DFT results

HISS gives a Si dangling bond with back-bonds to two Si and one Ge near the interface between SiO2 and Si0.5Ge0.5(001) pseudomorphic to Si (0.8 Å into the Si0.5Ge0.5 from interface 2, total charge 0, reaction: Si• + NH3 → Si-NH2 + H) (remark: one path at one site in one model; the bonds that change differ from those named; the released atom ends up bonded, not free; not checked against measurements) a relative energy of the initial state (zero: separated neutral dangling bond and NH3 gas molecule) of -0.17 eV, a transition-state energy relative to the isolated neutral dangling bond and gas-phase NH3 of 1.67 eV and a final-state energy, EFS, with the bare neutral dangling bond and NH3 in the gas phase as the energy zero of 0.58 eV.
r²SCAN predicts that the Ba(Zr) defect in monoclinic zirconium(IV) oxide (net spin 2 μB at charge +2 and 1 μB at charge +1) (remark: the same atoms are lower as another defect; one charge would lose its carrier to a band; the host also self-traps holes; such energies were too low in their lab check) has a vertical optical transition energy for hole ionization at q = +2 of 0.91 eV.